DFT results

HSE06 on r²SCAN geometries predicts that a Zn atom (neighbours O at 1.93, 2.00 and 2.02 Å; H at 1.96 Å; nearest metal Ga at 2.92 Å; 1.96 Å from the defect) at an O vacancy holding one H (charge 0; as H on metal; the missing O was bonded to 2 Ga and 1 Zn; nearest metals Ga at 1.8 Å, Zn at 2.0 Å, Ga at 2.9 Å, Zn at 3.0 Å and Zn at 3.1 Å) in amorphous Ga-Zn-O with Ga:Zn = 1:1 (remark: not checked against measurements; a learned potential made the glass; the isotropic part lacks core polarization; this form is never the stable one in HSE06) has an A_iso(⁶⁷Zn) of 85.7 MHz, a smallest-magnitude principal component of the zinc-67 hyperfine interaction of 77.9 MHz, a ⁶⁷Zn hyperfine principal value (intermediate in magnitude) of 83.6 MHz and a ⁶⁷Zn hyperfine tensor eigenvalue of greatest magnitude of 95.6 MHz.
r2SCAN meta-GGA gives a Zn atom (neighbours O at 1.97, 1.97 and 2.27 Å; nearest metal Zn at 2.62 Å; 1.92 Å from the defect) with the most spin in its sphere at an O vacancy holding one H (charge 0; as H on metal; the missing O was bonded to 4 Zn; nearest metals Zn at 1.9 Å, Zn at 1.9 Å, Zn at 1.9 Å, Zn at 2.7 Å and Zn at 2.9 Å) in amorphous Ga-Zn oxide (Ga:Zn = 1:5) (remark: not checked against measurements; a learned potential made the glass; it may ionize in a larger cell; the isotropic part lacks core polarization; this form is never the stable one in HSE06) an A_iso(⁶⁷Zn) of 372 MHz, a smallest-magnitude principal component of the zinc-67 hyperfine interaction of 361 MHz, a ⁶⁷Zn hyperfine principal value (intermediate in magnitude) of 365 MHz and a ⁶⁷Zn hyperfine tensor eigenvalue of greatest magnitude of 391 MHz.
LAK on r²SCAN geometries gives a Zn atom (neighbours O at 1.92, 1.97 and 2.03 Å; nearest metal Ga at 2.87 Å; 3.82 Å from the defect) at an O vacancy holding one H (charge 0; as H on metal; the missing O was bonded to 1 Ga and 3 Zn; nearest metals Ga at 1.6 Å, Zn at 1.8 Å, Zn at 2.2 Å, Zn at 3.7 Å and Zn at 3.8 Å) in underdense amorphous InGaZnO4 of density 4.75 g/cm³ (remark: not checked against measurements; a learned potential made the glass; the isotropic part lacks core polarization; this form is never the stable one in HSE06) an A_iso(⁶⁷Zn) of 116 MHz, a smallest-magnitude principal component of the zinc-67 hyperfine interaction of 106 MHz, a ⁶⁷Zn hyperfine principal value (intermediate in magnitude) of 110 MHz and a ⁶⁷Zn hyperfine tensor eigenvalue of greatest magnitude of 132 MHz.
LAK on r²SCAN geometries gives a Zn atom (neighbours O at 1.87, 1.99, 2.02 and 2.03 Å; nearest metal Zn at 2.95 Å; 4.84 Å from the defect) at an O vacancy holding one H (charge 0; as H on metal; the missing O was bonded to 2 Ga and 1 Zn; nearest metals In at 1.9 Å, Zn at 2.2 Å, Ga at 2.7 Å, In at 3.0 Å and Ga at 3.1 Å) in amorphous indium gallium zinc oxide with an atomic ratio of In:Ga:Zn = 1:1:2 (remark: not checked against measurements; a learned potential made the glass; it may ionize in a larger cell; the isotropic part lacks core polarization; this form is never the stable one in HSE06) an A_iso(⁶⁷Zn) of 15.6 MHz, a smallest-magnitude principal component of the zinc-67 hyperfine interaction of 14.3 MHz, a ⁶⁷Zn hyperfine principal value (intermediate in magnitude) of 14.8 MHz and a ⁶⁷Zn hyperfine tensor eigenvalue of greatest magnitude of 17.6 MHz.
HSE06 on r²SCAN geometries predicts that a Zn atom (neighbours O at 1.91, 1.95, 2.20 and 2.27 Å; nearest metal Zn at 3.15 Å; 2.1 Å from the defect) at an O vacancy (charge +1; the missing O was bonded to 4 Zn; nearest metals Zn at 1.7 Å, Zn at 2.1 Å, Zn at 2.1 Å, Zn at 2.6 Å and Zn at 3.2 Å) in amorphous Ga-Zn-O with Ga:Zn = 1:2 (remark: not checked against measurements; a learned potential made the glass; the isotropic part lacks core polarization; this form is never the stable one in HSE06) has an A_iso(⁶⁷Zn) of 128 MHz, a smallest-magnitude principal component of the zinc-67 hyperfine interaction of 123 MHz, a ⁶⁷Zn hyperfine principal value (intermediate in magnitude) of 124 MHz and a ⁶⁷Zn hyperfine tensor eigenvalue of greatest magnitude of 137 MHz.
HSE06 on r²SCAN geometries gives a Zn atom (neighbours O at 1.97, 1.98, 1.98 and 2.01 Å; H at 1.72 Å; nearest metal Zn at 2.80 Å; 1.72 Å from the defect) at interstitial H (charge 0; as H on metal; nearest metals Zn at 1.7 Å, In at 2.3 Å, Zn at 2.4 Å, Zn at 2.6 Å and In at 3.2 Å) in amorphous In-Zn-O with In:Zn = 2:1 (remark: a learned potential made the glass; the structure isn't a minimum in HSE06; the isotropic part lacks core polarization; this form is never the stable one in HSE06) an A_iso(⁶⁷Zn) of -63.4 MHz, a smallest-magnitude principal component of the zinc-67 hyperfine interaction of -42.0 MHz, a ⁶⁷Zn hyperfine principal value (intermediate in magnitude) of -68.3 MHz and a ⁶⁷Zn hyperfine tensor eigenvalue of greatest magnitude of -79.8 MHz.
r2SCAN meta-GGA predicts that a Zn atom (neighbours O at 1.86, 1.94 and 1.98 Å; nearest metal Zn at 2.62 Å; 2.21 Å from the defect) at an O vacancy holding one H (charge 0; as H on metal; the missing O was bonded to 1 In and 2 Zn; nearest metals In at 1.7 Å, Zn at 2.2 Å, Zn at 2.5 Å, Zn at 2.6 Å and Zn at 3.1 Å) in amorphous In-Zn-O with In:Zn = 1:5 (remark: not checked against measurements; a learned potential made the glass; the isotropic part lacks core polarization; this form is never the stable one in HSE06) has an A_iso(⁶⁷Zn) of 5.7 MHz, a smallest-magnitude principal component of the zinc-67 hyperfine interaction of -1.5 MHz, a ⁶⁷Zn hyperfine principal value (intermediate in magnitude) of 1.8 MHz and a ⁶⁷Zn hyperfine tensor eigenvalue of greatest magnitude of 17.0 MHz.
HSE06 on r²SCAN geometries gives a Zn atom (neighbours O at 1.92, 2.00, 2.08 and 2.20 Å; H at 1.87 Å; nearest metal Zn at 2.60 Å; 1.87 Å from the defect) at an O vacancy holding one H (charge 0; as H on metal; the missing O was bonded to 2 In and 2 Zn; nearest metals Zn at 1.9 Å, Zn at 2.1 Å, In at 2.1 Å, In at 2.3 Å and In at 3.7 Å) in amorphous In-Ga-Zn oxide (In:Ga:Zn = 5:1:6) (remark: not checked against measurements; a learned potential made the glass; the isotropic part lacks core polarization; this form is never the stable one in HSE06) an A_iso(⁶⁷Zn) of 22.6 MHz, a smallest-magnitude principal component of the zinc-67 hyperfine interaction of 17.2 MHz, a ⁶⁷Zn hyperfine principal value (intermediate in magnitude) of 21.1 MHz and a ⁶⁷Zn hyperfine tensor eigenvalue of greatest magnitude of 29.4 MHz.
HSE06 on r²SCAN geometries predicts that a Zn atom (neighbours O at 1.94, 1.94 and 1.95 Å; H at 1.72 Å; nearest metal Zn at 3.00 Å; 1.72 Å from the defect) at interstitial H (charge 0; as H on metal; nearest metals Zn at 1.7 Å, Zn at 1.8 Å, Ga at 3.1 Å, Ga at 3.2 Å and Zn at 3.7 Å) in amorphous indium gallium zinc oxide with an atomic ratio of In:Ga:Zn = 1:1:4 (remark: a learned potential made the glass; the structure isn't a minimum in HSE06; the isotropic part lacks core polarization; this form is never the stable one in HSE06) has an A_iso(⁶⁷Zn) of 9.4 MHz, a smallest-magnitude principal component of the zinc-67 hyperfine interaction of 1.9 MHz, a ⁶⁷Zn hyperfine principal value (intermediate in magnitude) of -3.5 MHz and a ⁶⁷Zn hyperfine tensor eigenvalue of greatest magnitude of 29.6 MHz.
LAK on r²SCAN geometries predicts that a Zn atom (neighbours O at 1.96, 1.98, 2.02, 2.07 and 2.45 Å; nearest metal Ga at 2.93 Å; 2.88 Å from the defect) at interstitial H (charge 0; as H on metal; nearest metals Zn at 1.7 Å, In at 1.9 Å, In at 2.8 Å, Zn at 2.9 Å and Zn at 3.0 Å) in amorphous indium gallium zinc oxide with an atomic ratio of In:Ga:Zn = 3:1:2 (remark: a learned potential made the glass; the structure isn't a minimum in HSE06; the isotropic part lacks core polarization; this form is never the stable one in HSE06) has an A_iso(⁶⁷Zn) of -13.0 MHz, a smallest-magnitude principal component of the zinc-67 hyperfine interaction of -11.9 MHz, a ⁶⁷Zn hyperfine principal value (intermediate in magnitude) of -12.7 MHz and a ⁶⁷Zn hyperfine tensor eigenvalue of greatest magnitude of -14.4 MHz.
r2SCAN meta-GGA predicts that a Zn atom (neighbours O at 2.03, 2.04, 2.04 and 2.27 Å; nearest metal Zn at 2.89 Å; 2.03 Å from the defect) at an O vacancy (charge +1; the missing O was bonded to 1 Ga and 3 Zn; nearest metals Zn at 1.7 Å, Zn at 2.0 Å, Zn at 2.6 Å, Ga at 2.7 Å and Ga at 3.4 Å) in amorphous indium gallium zinc oxide with an atomic ratio of In:Ga:Zn = 1:3:6 (remark: not checked against measurements; a learned potential made the glass; the isotropic part lacks core polarization; this form is never the stable one in HSE06) has an A_iso(⁶⁷Zn) of 122 MHz, a smallest-magnitude principal component of the zinc-67 hyperfine interaction of 116 MHz, a ⁶⁷Zn hyperfine principal value (intermediate in magnitude) of 119 MHz and a ⁶⁷Zn hyperfine tensor eigenvalue of greatest magnitude of 132 MHz.
r2SCAN meta-GGA predicts that a Zn atom (neighbours O at 1.91, 1.98, 1.99 and 2.00 Å; nearest metal In at 2.99 Å; 2.2 Å from the defect) at an O vacancy (charge +1; the missing O was bonded to 2 Ga and 1 Zn; nearest metals Ga at 1.8 Å, Ga at 1.9 Å, Zn at 2.2 Å, Zn at 3.6 Å and Zn at 3.7 Å) in amorphous indium gallium zinc oxide with an atomic ratio of In:Ga:Zn = 1:4:1 (remark: not checked against measurements; a learned potential made the glass; the isotropic part lacks core polarization; this form is never the stable one in HSE06) has an A_iso(⁶⁷Zn) of -6.5 MHz, a smallest-magnitude principal component of the zinc-67 hyperfine interaction of -5.3 MHz, a ⁶⁷Zn hyperfine principal value (intermediate in magnitude) of -5.6 MHz and a ⁶⁷Zn hyperfine tensor eigenvalue of greatest magnitude of -8.6 MHz.
HSE06 on r²SCAN geometries predicts that a Zn atom (neighbours O at 1.93, 1.94, 2.00 and 2.04 Å; nearest metal Zn at 2.99 Å; 4.14 Å from the defect) at an O vacancy holding two H (charge +1; as two H on metals; the missing O was bonded to 4 Zn; nearest metals Zn at 1.7 Å, Zn at 2.0 Å, Zn at 2.5 Å, Zn at 3.2 Å and Zn at 3.5 Å) in amorphous In-Zn oxide (In:Zn = 1:3) (remark: a learned potential made the glass; the structure isn't a minimum in HSE06; the isotropic part lacks core polarization; this form is never the stable one in HSE06) has an A_iso(⁶⁷Zn) of -15.5 MHz, a smallest-magnitude principal component of the zinc-67 hyperfine interaction of -12.3 MHz, a ⁶⁷Zn hyperfine principal value (intermediate in magnitude) of -15.9 MHz and a ⁶⁷Zn hyperfine tensor eigenvalue of greatest magnitude of -18.4 MHz.
LAK on r²SCAN geometries gives a Zn atom (neighbours O at 1.94, 2.02 and 2.02 Å; nearest metal Zn at 2.88 Å; 1.87 Å from the defect) with the most spin in its sphere at an O vacancy (charge +1; the missing O was bonded to 2 In and 2 Zn; nearest metals Zn at 1.9 Å, Zn at 2.0 Å, In at 2.4 Å, In at 2.5 Å and Ga at 3.3 Å) in amorphous indium gallium zinc oxide with an atomic ratio of In:Ga:Zn = 2:1:1 (remark: not checked against measurements; a learned potential made the glass; it may ionize in a larger cell; the isotropic part lacks core polarization; this form is never the stable one in HSE06) an A_iso(⁶⁷Zn) of 373 MHz, a smallest-magnitude principal component of the zinc-67 hyperfine interaction of 364 MHz, a ⁶⁷Zn hyperfine principal value (intermediate in magnitude) of 365 MHz and a ⁶⁷Zn hyperfine tensor eigenvalue of greatest magnitude of 389 MHz.
LAK on r²SCAN geometries gives a Zn atom (neighbours O at 1.85, 1.97 and 1.99 Å; nearest metal Zn at 2.85 Å; 2.02 Å from the defect) at an O vacancy (charge +1; the missing O was bonded to 2 In and 2 Zn; nearest metals In at 1.8 Å, Zn at 2.0 Å, In at 2.6 Å, Zn at 3.0 Å and Zn at 3.0 Å) in amorphous In-Zn-O with In:Zn = 1:2 (remark: not checked against measurements; a learned potential made the glass; the isotropic part lacks core polarization; this form is never the stable one in HSE06) an A_iso(⁶⁷Zn) of 85.0 MHz, a smallest-magnitude principal component of the zinc-67 hyperfine interaction of 77.0 MHz, a ⁶⁷Zn hyperfine principal value (intermediate in magnitude) of 78.0 MHz and a ⁶⁷Zn hyperfine tensor eigenvalue of greatest magnitude of 101 MHz.
LAK on r²SCAN geometries predicts that a Zn atom (neighbours O at 1.90, 1.94, 2.00 and 2.03 Å; nearest metal Ga at 2.87 Å; 4.66 Å from the defect) at an O vacancy (charge +1; the missing O was bonded to 3 Ga; nearest metals Ga at 1.7 Å, Ga at 1.8 Å, Ga at 1.9 Å, Zn at 3.5 Å and Zn at 3.5 Å) in amorphous indium gallium zinc oxide with an atomic ratio of In:Ga:Zn = 1:3:2 (remark: not checked against measurements; a learned potential made the glass; the isotropic part lacks core polarization; this form is never the stable one in HSE06) has an A_iso(⁶⁷Zn) of 16.6 MHz, a smallest-magnitude principal component of the zinc-67 hyperfine interaction of 15.5 MHz, a ⁶⁷Zn hyperfine principal value (intermediate in magnitude) of 16.0 MHz and a ⁶⁷Zn hyperfine tensor eigenvalue of greatest magnitude of 18.2 MHz.
HSE06 on r²SCAN geometries gives a Zn atom (neighbours O at 1.91, 1.97, 1.97 and 2.07 Å; nearest metal Zn at 2.78 Å; 2.85 Å from the defect) at interstitial H (charge 0; as H on metal; nearest metals Zn at 1.7 Å, In at 2.0 Å, Zn at 2.8 Å, Zn at 2.9 Å and Zn at 3.0 Å) in amorphous In-Ga-Zn oxide (In:Ga:Zn = 2:1:3) (remark: a learned potential made the glass; the structure isn't a minimum in HSE06; the isotropic part lacks core polarization; this form is never the stable one in HSE06) an A_iso(⁶⁷Zn) of -5.6 MHz, a smallest-magnitude principal component of the zinc-67 hyperfine interaction of -5.4 MHz, a ⁶⁷Zn hyperfine principal value (intermediate in magnitude) of -5.4 MHz and a ⁶⁷Zn hyperfine tensor eigenvalue of greatest magnitude of -5.9 MHz.
HSE06 on r²SCAN geometries predicts that a Zn atom (neighbours O at 1.98, 1.98, 2.06 and 2.15 Å; nearest metal Ga at 2.82 Å; 2.01 Å from the defect) at an O vacancy (charge +1; the missing O was bonded to 2 Ga and 1 Zn; nearest metals Ga at 1.6 Å, Zn at 2.0 Å, Ga at 2.5 Å, Zn at 2.9 Å and Ga at 3.1 Å) in amorphous Ga-Zn-O with Ga:Zn = 2:1 (remark: not checked against measurements; a learned potential made the glass; the isotropic part lacks core polarization; this form is never the stable one in HSE06) has an A_iso(⁶⁷Zn) of 43.2 MHz, a smallest-magnitude principal component of the zinc-67 hyperfine interaction of 38.7 MHz, a ⁶⁷Zn hyperfine principal value (intermediate in magnitude) of 41.4 MHz and a ⁶⁷Zn hyperfine tensor eigenvalue of greatest magnitude of 49.5 MHz.